DFT results

* Sr2PtPd3Si4 in C222: SG4 near-Fermi-level density of states (DOS, window half-width ≈ 0.4 eV) 0.484 states/eV per atom
* Ru2Ni3Cu2 (11-20) surface in R3m, 5.2 Å film: GGA-PBEsol magnetic moment 0.19 μ_B/atom
* SrAuAs in P-6m2, neutral Au-on-As antisite, 24-atom cell: HSE near-Fermi-level density of states (DOS, window half-width ≈ 0.4 eV) 0.214 states/eV per atom
* Mg2Ge (magnesium germanide) in P-62m, (10-10) surface, 6.2 Å film: MACE-MPA-0 (machine-learned potential) surface energy σ 0.73 J/m2
* Cu3AsS4 in I-42m, Cd dopant on an As site, 1 in 4: HSE near-Fermi-level density of states (DOS, window half-width ≈ 0.4 eV) 0.347 states/eV per atom
* Ga5Al3P8 in Cm, Ge dopant on a P site (site 4 of 8), 1 in 16: DFT-LDA (remark: doubtful: the moment doesn't fit the electron count, so bands are partly filled on this k-mesh) net spin magnetic moment per cell 0.548 μ_B, largest local spin magnetic moment μ_spin 0.192 μ_B
* BiSbSeTe2, Ge dopant on a Sb site in a sheet, 1 in 7: GGA-PBEsol theoretical max. energy gap near EF 0.674 eV, theoretical E_LUMO − E_HOMO 0.000 eV
* Te2SeO7 in Pmn21, free-standing 2D crystal, 2 layers: PBEsol+D3 direction-averaged hole mass mh (harmonic mean) 1.323 mₑ
* Zr2AuC in P21/m: GGA-PBEsol near-Fermi-level density of states (DOS, window half-width ≈ 0.4 eV) 0.593 states/eV per atom
* CoPt2Cu in R3m: PET-OMat-S (machine-learned potential) (remark: without LO-TO splitting) highest Γ-point phonon frequency 262 cm^-1
* CaCu4Zn2 (101) surface in I4/mmm, 11.7 Å film: SOGGA (remark: doubtful) near-Fermi-level density of states (DOS, window half-width ≈ 0.2 eV) 0.318 states/eV per atom
* ZnAlSbTe in R3m: HSE theoretical minimum vertical band gap 1.993 eV
* MgS2 (11-20) surface in R-3m, 5.9 Å film: r²SCAN mean nearest-neighbor separation 2.222 Å, separation of the film's two opposite outermost atomic planes 3.975 Å, shortest interatomic distance d_min 2.070 Å
* ZrNbZn6 in P4/mmm, neutral vacant Zr site, 32-atom cell, from the pure elements: PET-OMAD-S (machine-learned potential) formation energy E_f 2.77 eV
* Ge2Si5 (100) surface in C2/m, 15.7 Å film, hydrogen-capped: HISS electron affinity 3.47 eV
* Ga2SSe2 (010) surface in Cm, 11.3 Å film: HSE12s theoretical minimum vertical band gap 2.816 eV
* SbAlTe3 (001) surface in P-1, 21.5 Å film: revTPSS E_vac − EF 4.25 eV
* Nb2AuC in R-3m: r²SCAN near-Fermi-level density of states (DOS, window half-width ≈ 0.4 eV) 0.492 states/eV per atom
* Ni5Cu7 in P3m1: r²SCAN (remark: doubtful: it includes the strain energy of another functional's geometry) enthalpy of formation 0.03 eV per atom
* VHf3NbC5 (010) surface in Imm2, 6.7 Å film: r²SCAN surface energy σ 1.62 J/m2
* Ga8Te3Se3S2 in Cm, neutral Ga vacancy (site 5 of 8), 32-atom cell, from the pure elements: DFT-LDA (remark: doubtful: it includes the strain energy of another functional's geometry) formation energy E_f 2.04 eV
* IrRhCoAl3 (110) surface in P4mm, 4.2 Å film: r2SCAN+rVV10 spin polarisation in the vicinity of the Fermi level -4.86 %, largest local spin magnetic moment μ_spin 1.586 μ_B
* Y2CuAl3 in P63/mmc, (10-10) surface, 9.5 Å film: r²SCAN near-Fermi-level density of states (DOS, window half-width ≈ 0.2 eV) 0.687 states/eV per atom
* Mg2ZnSi in Amm2, (010) surface, 11.7 Å film: HSE near-Fermi-level density of states (DOS, window half-width ≈ 0.2 eV) 0.296 states/eV per atom